First-principles data

Within PBEsol+SOC, U4ReOsAl6 (P-3m1) (remark: doubtful: the cell and its end members may not have kept one structure) is found to have a formation energy referenced to the P63/mmc phases of U₂OsAl₃ and U₂ReAl₃ of 0.945 meV per atom.